Calculated properties

formula; symmetry; case; theory; longest O–neighbour distance in the first coordination sphere [angstrom]; (001) out-of-plane strain [%]
orthorhombic Pb₂TiSnO₆; No. 25; -1.2% (001) biaxial strain; PBEsol; 2.225; 2.000